{"formula": "MgY2C2 (11-20)", "sg": "P-6m2", "case": "3.7 Å film", "xc": "PBEsol", "density of states within about 0.2 eV of the Fermi level [states/eV per atom]": 0.546}
{"formula": "VZn3", "sg": "Pm-3m", "xc": "WC", "density of states within about 0.2 eV of the Fermi level [states/eV per atom]": 0.475, "mean Fermi velocity [10⁵ m/s]": 3.716}
{"formula": "CsMnP (100)", "sg": "P4/nmm", "case": "3.8 Å film", "xc": "PBEsol", "density of states within about 0.2 eV of the Fermi level [states/eV per atom]": 0.673, "spin polarisation near the Fermi level [%]": -52.59, "largest spin moment on one atom [μB]": 2.582}
{"formula": "TiSn2SSe5", "sg": "Cm", "xc": "LDA", "density of states within about 0.2 eV of the Fermi level [states/eV per atom]": 0.279}
{"formula": "NbSSe", "sg": "R3m", "case": "two-dimensional (2D) nanosheet, 2 layers", "xc": "optB88-vdW", "density of states within about 0.2 eV of the Fermi level [states/eV per atom]": 0.916}
{"formula": "Fe3Co2Ni (100)", "sg": "Cmmm", "case": "7.6 Å film", "xc": "PBE", "density of states within about 0.2 eV of the Fermi level [states/eV per atom]": 0.902, "spin polarisation near the Fermi level [%]": -69.23, "largest spin moment on one atom [μB]": 3.009}
{"formula": "Zr3Al", "case": "thin (111)-oriented layer, about 8 Å thick, with Tl for the outermost Al", "xc": "PBEsol", "density of states within about 0.2 eV of the Fermi level [states/eV per atom]": 1.673}
{"formula": "Ni3Fe", "case": "(111) film, about 8 Å thick, with Pt for the outermost Ni", "xc": "optB88-vdW", "density of states within about 0.2 eV of the Fermi level [states/eV per atom]": 0.857, "largest spin moment on one atom [μB]": 2.878}
{"formula": "MgTaN2 (110)", "sg": "P4/mmm", "case": "4.4 Å film", "xc": "r2SCAN", "density of states within about 0.2 eV of the Fermi level [states/eV per atom]": 0.262}
{"formula": "TiNbO4 (100)", "sg": "I-4m2", "case": "3.9 Å film", "xc": "PBE", "density of states within about 0.2 eV of the Fermi level [states/eV per atom]": 0.420, "largest spin moment on one atom [μB]": 0.001}
{"formula": "RuIr (110)", "sg": "P4/mmm", "case": "9.6 Å film", "xc": "PBEsol", "density of states within about 0.2 eV of the Fermi level [states/eV per atom]": 1.318}
{"formula": "RuIrSi4 (11-20)", "sg": "R-3m", "case": "3.8 Å film", "xc": "PBEsol", "density of states within about 0.2 eV of the Fermi level [states/eV per atom]": 0.422}
{"formula": "TiTaCN", "sg": "R3m", "xc": "PBE", "density of states within about 0.2 eV of the Fermi level [states/eV per atom]": 0.326, "mean Fermi velocity [10⁵ m/s]": 6.856}
{"formula": "TiMoN (100)", "sg": "I-4m2", "case": "4.2 Å film", "xc": "LDA", "density of states within about 0.2 eV of the Fermi level [states/eV per atom]": 0.732}
{"formula": "RuPdZnPb (110)", "sg": "P4mm", "case": "11.4 Å film", "xc": "r²SCAN+SOC", "density of states within about 0.2 eV of the Fermi level [states/eV per atom]": 0.533}
{"formula": "Nb3CN2 (010)", "sg": "Immm", "case": "8.8 Å film", "xc": "PBEsol", "density of states within about 0.2 eV of the Fermi level [states/eV per atom]": 0.468}